{"compound": "hexagonal La2O3", "space_group": "#164", "system": "Si–Zr defect pair (SiLa–ZrLa)", "method": "HSE06", "remark": "the host may rearrange around Si_La–Zr_La(-2)", "E_bind for (Si_La-Zr_La)′′ formed from Si_La′ + Zr_La′ (positive = bound) [eV]": 0.75}